A neutral Ru vacancy in Sc4RuInGa2 in R-3m (32-atom cell) was studied in PBEsol, where its density of states N(E) averaged over approximately E_F ± 0.4 eV equals 0.490 states/eV per atom.
Iron on the ruthenium site (FeRu) in Ca2Ge2NiRu in P-4m2 (1 in every 4 substituted) was studied in r2SCAN, where its density of states N(E) averaged over approximately E_F ± 0.4 eV equals 0.581 states/eV per atom, its spin polarization near the Fermi level equals -0.16 %, its net magnetic moment of the simulation cell (spin only) equals 2.568 μ_B and its largest single-site spin moment (m_max) equals 2.655 μ_B.
A neutral Ti vacancy (site 3 of 4) in Hf2Ti6C5 in Cm (26-atom cell) was studied in r2SCAN+SOC, where its density of states N(E) averaged over approximately E_F ± 0.4 eV equals 0.539 states/eV per atom.
Within rVV10, Cl substituting for Se (site 5 of 7) in Hf2Ta2Se7Te in Pm (1 in 14) is found to have a density of states N(E) averaged over approximately E_F ± 0.4 eV of 0.451 states/eV per atom.
A neutral arsenic vacancy (VAs) (4-fold site) in As4Ca3Cu2Mn2 in P-3m1 (33-atom supercell) was studied in LDA, where its density of states N(E) averaged over approximately E_F ± 0.4 eV equals 0.357 states/eV per atom, its spin polarization near the Fermi level equals 0.26 %, its net magnetic moment of the simulation cell (spin only) equals 0.244 μ_B and its largest single-site spin moment (m_max) equals 4.327 μ_B.
Molybdenum on the chromium site (Mo_Cr) in Cr2Mn3V in P4/mmm (1 in every 8 substituted) was studied in r2SCAN, where its density of states N(E) averaged over approximately E_F ± 0.4 eV equals 1.156 states/eV per atom.
Within r2SCAN, AlMo3PtTi3 in R3 is found to have a density of states N(E) averaged over approximately E_F ± 0.4 eV of 0.877 states/eV per atom.
Within HSE06, nickel on the iron site (NiFe) (next to 8 Co and 6 Fe) in Co5Fe6Pt in P-3m1 (1 in every 18 substituted) is found to have a density of states N(E) averaged over approximately E_F ± 0.4 eV of 0.256 states/eV per atom, a spin polarization near the Fermi level of -20.18 %, a net magnetic moment of the simulation cell (spin only) of 88.41 μ_B and a largest single-site spin moment (m_max) of 3.554 μ_B.